Simulation summary

r2SCAN+rVV10//rev-vdW-DF2 predicts that the reaction Mo(CH2CHCH2)Cp(CO)2* → MoCp(CO)2* + CH2CHCH2* on Mo(321) precovered with 6.6 CO per nm² (A = 1.67 nm²) (remark: the same calculation in rev-vdW-DF2 missed its lab check on clean surfaces' barriers; the barrier may be far too high, as the path may not begin at the reactant's lowest pose; any barrier to entering the layer is left out; the saddle is mainly another motion than the bond's breaking) has a transition-state energy relative to the gas-phase reactant of -3.30 eV. RPBE//rev-vdW-DF2 gives the reaction Ru(CH2CHCH2)2(cod)* → Ru(cyclo[CCH2CH2CHCHCH2CH2CH])(CH2CHCH2)2* + H* on Ru(0001) precovered with 7.5 NH per nm² (1.59 nm² cell, cod: 1,5-cyclooctadiene) (remark: the layer has a lower arrangement that the search missed) a transition-state energy relative to the gas-phase reactant of 2.77 eV. RPBE//rev-vdW-DF2 predicts that the reaction Rh(Me-amd)(CO)2* → Rh(Me-amd)(CO)* + CO* on Rh(111) precovered with 10.2 H per nm² (1.57 nm² cell, Me-amd: N,N'-dimethylacetamidinate) has a transition-state energy relative to the gas-phase reactant of -0.48 eV and a ΔETS relative to the clean surface (gas-phase reference for both) of 0.10 eV. r2SCAN+rVV10//rev-vdW-DF2 gives the reaction N2H4* → 2 NH2* on Ir(111) precovered with 2.5 Me-amd per nm² (1.61 nm² cell, Me-amd: N,N'-dimethylacetamidinate) (remark: the same calculation in rev-vdW-DF2 missed its lab check on clean surfaces' barriers; any barrier to entering the layer is left out) a transition-state energy relative to the gas-phase reactant of -1.09 eV.